DFT results

AlZnLa (space group #74) was studied in r²SCAN, where its plasma energy equals 4.65 eV, its Fermi-surface rms average of vF equals 5.72 ×10⁵ m/s, its product of electrical resistivity ρ and carrier mean free path λ equals 14.2 ×10⁻¹⁶ Ω m², its smallest intraband plasma frequency equals 4.42 eV, its ħω_p (max) equals 4.85 eV and its ρλ along the most favorable axis equals 12.8 ×10⁻¹⁶ Ω m².
Within r²SCAN, Ga3Co2Ca3 (space group #12) is found to have a volume of 21.3 Å³/atom.
Within HSE, Ga3LaCaOS6 (space group #4) is found to have a theoretical band gap of 3.81 eV.
Within r2SCAN+rVV10, Y2GaBi (space group Cmcm) is found to have an absolute value of eQV_zz/h at the bismuth nucleus of 23.6 MHz and a max. NQR freq. (Bi) of 3.83 MHz.